{"compound": "ordered Si0.5Ge0.5SSe", "space_group": "P21, #4", "method": "rev-vdW-DF2", "electron effective mass m* [m₀]": 0.80}